the dissociation step *RhCl(PF3)2 → *RhCl(PF3) + *PF3 on Al/Rh(211) with 5.6 Al atoms per nm² already on the surface (surface cell area 1.78 nm²) was studied in harmonic transition-state theory on optB88-vdW//rev-vdW-DF2 (remark: the same calculation in rev-vdW-DF2 missed its lab check on clean surfaces' barriers; an adsorbed state may be short-lived; it may split as it lands; may be too fast, as any rise to the separated fragments isn't counted), where its log10 of the forward rate coefficient in s⁻¹ at 200 °C equals 8.9, its log10 of the forward rate coefficient in s⁻¹ at 300 °C equals 9.6 and its log10 of the forward rate coefficient in s⁻¹ at 400 °C equals 10.0.